Within r2SCAN+rVV10, a shorted thin-film capacitor of wurtzite-structured AlN(0001) with Ti-terminated TiN(111) as top and bottom electrodes (8 cation planes thick, rock-salt TiN strained to fit the film, abrupt single-domain model, with 1/3 N removed for each outermost cation at its top interface, polarized toward the top interface) (remark: not checked against measurements; sensitive to spin) is found to have an electric displacement field in the film's middle of 134.3 μC/cm².